At the HSE06 ΔSCF on r2SCAN+rVV10 geometries level, a surface Hf atom (bonded to 6 O, and to N of the adsorbate; 1.8 Å below the adsorbate-free surface's top heavy atom) beside intact adsorbed N2H4 on hydroxylated monoclinic HfO2(-111), with 2.3 terminal OH and 2.3 bridging OH per nm² (coverage 0.76 per nm²) (remark: its lab check passed, but had no case like this; its calibration, in a metal, may not carry over; less sure for a transition metal in a compound) shows a Hf 4f7/2 BE (vs. E_vac of the adsorbate-free surface, one-point calibration to experiment) of 21.38 eV.